* ZrTaSi [P4/nmm]: r²SCAN average volume per atom 18.2 A^3/atom
* HfN6NbTi4 [P4/mmm]: r²SCAN average volume per atom 10.1 A^3/atom